Calculations on GaAlLi2Se2Te2 [P1] with DFT-PBEsol (remark: doubtful) yield a hole conductivity effective mass (directional harmonic mean) of 0.720 mₑ.
Calculations on GeSi7 [Cm] ((010) in-plane biaxial strain of +1.6%, no out-of-plane cell relaxation) with GFN1-xTB (tight binding) yield a hole conductivity effective mass (directional harmonic mean) of 0.287 mₑ, an E(ε) − E(0) of 6.590 meV/atom and a mean biaxial stress (tension positive) of 2.826 GPa.
With DFT-r2SCAN, we obtain for C6H6BFO2 [P2_1/c] (biaxially strained by +1% in the (010) plane) (remark: doubtful) a hole conductivity effective mass (directional harmonic mean) of 3.835 mₑ.
With HLE16, we obtain for GaTl2Cs3O6 [C2/m] (biaxially strained by +0.75% in the (010) plane) (remark: doubtful) a hole conductivity effective mass (directional harmonic mean) of 2.981 mₑ.
With rVV10, we obtain for Mg8Te3Se5 [Cm] a hole conductivity effective mass (directional harmonic mean) of 0.419 mₑ.
With DFT-r2SCAN, we obtain for TiCsSe2 [C2/c] (remark: doubtful) a hole conductivity effective mass (directional harmonic mean) of 3.999 mₑ.
Calculations on SnKSb [P6_3mc] with DFT-r2SCAN yield a hole conductivity effective mass (directional harmonic mean) of 0.294 mₑ.
Calculations on CsNaPo [P4/nmm] with mBEEF yield a hole conductivity effective mass (directional harmonic mean) of 0.936 mₑ and a median of the optical transition energies of 4.746 eV.